DFT-r2SCAN predicts that PtS (P42/mmc) (-4.5% biaxial strain in the (001) plane) has an energy relative to the unstrained cell of 42.00 meV/atom and a mean in-plane stress, positive in tension of -8.141 GPa.